First-principles data

sapphire (alumina), gallium replacing aluminum, charge -1, spin 1/2, about C3 symmetry, nucleus: Al with 6 O at 1.81 to 1.99 Å, 3.67 Å from the atom with the most spin, mean of 3 alike; r2SCAN on HSE06 geometries (remark: this charge is never the stable one; the isotropic part lacks core polarization); isotropic ²⁷Al HFCC: 9.97 MHz; b(²⁷Al) = (A∥ − A_iso)/2: 0.37 MHz